Within r2SCAN+rVV10, monoclinic Li2MgSnSe4 (space group No. 10) is found to have an E_f of -1.1 eV atom⁻¹.